First-principles data

DFT-r2SCAN run on TiNbVSn (space group F-43m) (remark: doubtful) finished: largest on-site spin moment = 2.115 μ_B
DFT-PBEsol run on AgCa4Co2Cu3O4S4 (space group C222, #21) (remark: doubtful) finished: largest on-site spin moment = 1.528 μ_B
DFT-HSE06 run on ScVO3 (space group Pnma), (001) surface, 10.0 Å film finished: largest on-site spin moment = 1.615 μ_B
DFT-HSE06 run on K2CuVS4 (space group Fddd), (100) surface, 6.7 Å film finished: largest on-site spin moment = 2.051 μ_B
DFT-HSE06 run on Nb2VSe4 (niobium vanadium selenide) (space group C2/m, #12), (010) facet, film thickness 3.4 Å (remark: not the ground state) finished: largest on-site spin moment = 2.504 μ_B
DFT-HSE06 run on Ca3FeN3 (space group Cmcm) finished: largest on-site spin moment = 2.506 μ_B
MS1 run on Sr2CoCuP2 (strontium cobalt copper phosphide) (space group P-6m2, #187), (11-20) facet, film thickness 7.8 Å finished: largest on-site spin moment = 1.854 μ_B
DFT-PBEsol run on Sc12TiCu13O26 (scandium titanium copper oxide) (space group R-3, #148) finished: largest on-site spin moment = 0.588 μ_B
rVV10 run on Al9Ga15PS11Se12 (space group P31m, #157) (remark: doubtful) finished: largest on-site spin moment = 0.028 μ_B
HSE03 run on NaMoF6 (sodium molybdenum fluoride) (space group Fm-3m, #225), (001) facet, film thickness 4.2 Å finished: largest on-site spin moment = 0.600 μ_B
DFT-r2SCAN run on Ga4P3As (space group R3m), neutral Ga vacancy (site 5 of 8), 48-atom cell finished: largest on-site spin moment = 0.372 μ_B
DFT-PBEsol run on Li (lithium metal) (space group Immm, #71), substitutional Ti dopant, 1-in-48 replacement (remark: doubtful) finished: largest on-site spin moment = 2.010 μ_B